DFT results

| Crystal | Symmetry | Case | Method | Average DOS within approximately ±0.4 eV of the Fermi level [states/eV per atom] |
|---|---|---|---|---|
| NbMo3S7Se | Pm | +3% biaxial strain in the (001) plane | DFT (LDA) | 0.291 |